Simulation summary

r2SCAN gives a (11-20)-oriented Fe6Ga2Al surface (No. 164) (remark: perhaps lowered by a distortion) a γ_surf of 1.63 J m-2.
r2SCAN predicts that Co13Ir2 (No. 2) has a shear modulus μ of 107 GPa and a Young's modulus of elasticity of 274 GPa.
DD-RSH-CAM with spin-orbit coupling gives Ra3La4O9 (Cc) a computed band gap Eg of 6.05 eV.
HSE06+D3 gives ZnGa2GeN4 (No. 121) a volume of 11.1 Å³/atom.
r2SCAN predicts that a (221)-oriented Pt3Cd surface (No. 221) has a γ_surf of 1.50 J m-2.
r2SCAN predicts that a (103)-oriented YWC2 surface (No. 62) has a γ_surf of 1.98 J m-2.
r2SCAN with the RPA's correction predicts that the neutral palladium vacancy (V_Pd) in LiPd2Ag (No. 139) has a palladium vacancy energy E_vac with the random-phase approximation (RPA) correction of 1.35 eV.
r2SCAN+rVV10 predicts that Pb2As2S5 (No. 4) has an E_f of -0.41 eV per atom.
the study of doping limits (r2SCAN, against HSE06's band edges) predicts that Sr2BN2F (No. 62) has an n-type doping limit (E_CBM − EF) of -0.38 eV.
r2SCAN+U predicts that Li2ZnW2O8 (No. 2) has a shear modulus μ of 57 GPa and a Young's modulus of elasticity of 148 GPa.
r2SCAN gives LiCu7Ga8O16 (No. 1) a density ρ of 5.61 g/cm3, a signed distance to the hull of all other phases (positive above) of 157 meV/atom and a cohesive energy per atom of 4.48 eV per atom.
PBEsol predicts that monoclinic InVO4 (No. 12) has a net spin moment of 0.00 Bohr magnetons per atom.
r2SCAN predicts that Sr2LaGaO5 (No. 33) has a shear modulus μ of 50 GPa and a Young's modulus of elasticity of 124 GPa.
r2SCAN gives a (131)-oriented Mn5B6 surface (No. 65) a H2O adsorption energy ΔE_ads in the molecular state from r2SCAN of -0.68 eV.
PBEsol gives the (112) surface of ThSi2 (I41/amd) a γ_surf of 1.08 J m-2.
HSE06+D3 gives orthorhombic SiS2 (No. 72) a computed smallest valence-to-conduction band separation at the same k-point of 4.24 eV, a density ρ of 2.20 g/cm3 and a signed distance to the hull of all other phases (positive above) of 9 meV/atom. As measured, it has a density of 2.04 g/cm³ (orthorhombic).
r2SCAN predicts that wolframite-type ScTaO4 (P2/c) has a shear modulus μ of 79 GPa and a Young's modulus of elasticity of 209 GPa.
r2SCAN+rVV10 predicts that PbY2I2 (No. 166) (remark: without spin-orbit coupling) has a computed band gap Eg of 0.25 eV.
r2SCAN predicts that interstitial Ag in MgPt5 (Cmmm) (remark: with one Pt atom pushed out of its site) has a partial atomic volume of a single added Ag atom of 29.9 Å³.
r2SCAN, of the electrons alone, at long wavelengths predicts that TlAlSiO4 (No. 14) has a n_max − n_min of 0.031 and a RI of 1.770. As measured, TlAlSiO4 (phase not stated) has a refractive index of 1.755 (at 589 nm, least principal value).
r2SCAN+rVV10 gives Ag2HgSnTe2S2 (C2) (remark: with spin-orbit coupling) a signed distance to the hull of all other phases (positive above) of 61 meV/atom.
r2SCAN predicts that CaZrO3 (No. 148) has an E_f of -3.58 eV per atom. Experiment gives CaZrO3 (Pnma) a formation enthalpy of -1766.9 kJ/mol (298 K).
HSE06 predicts that KNd2CuS4 (No. 63) has an E_form of the lowest-energy stoichiometric antisite pair of 1.66 eV.
r2SCAN gives a (111)-oriented V20PtSi4C7 surface (No. 35) a γ_surf of 2.72 J m-2.
r2SCAN gives Fe5In2Si (No. 139) a shear modulus μ of 43 GPa and a Young's modulus of elasticity of 115 GPa.
the study of a defect (r2SCAN, against HSE06's band edges) gives P on S's site in HgZn3S4 (Pmn21) a defect formation energy (DFE) with EF at the center of the band gap, under defect-favoring growth conditions of 1.35 eV.
r2SCAN, against HSE06's band edges gives substitutional manganese on the germanium site (Mn_Ge) in chalcopyrite ZnGeP2 a donor transition level below the conduction band minimum of 1.69 eV, an acceptor transition level relative to the valence band maximum of 0.67 eV, an ionization energy of the deepest defect level, measured from the nearer band edge of 0.73 eV, a peak emission energy Eem of the defect of 1.07 eV and a classical capture barrier of 3.22 eV.
r2SCAN gives interstitial N in Ca2Pt6Ge (C2/m) a N–host binding energy for a single guest atom of -1.54 eV, a partial atomic volume of a single added N atom of 10.5 Å³ and a Δμ_tot of the cell upon incorporation of a single N atom of 0.00 μ_B.
r2SCAN+rVV10 predicts that AgHg2InTe4 (No. 121) has an E_f of -0.24 eV per atom.
r2SCAN+rVV10, against HSE06's band edges gives substitutional palladium on the germanium site (Pd_Ge) in chalcopyrite MgGeSb2 a donor transition level below the conduction band minimum of 0.82 eV, an acceptor transition level relative to the valence band maximum of 0.39 eV and an ionization energy of the deepest defect level, measured from the nearer band edge of 0.39 eV.
r2SCAN gives a (10-12)-oriented In2HfF6 surface (No. 164) (remark: perhaps lowered by a distortion) a γ_surf of 0.13 J m-2.
r2SCANh predicts that Mg8BeZn7Si16As32 (No. 82) has a computed band gap Eg of 1.89 eV.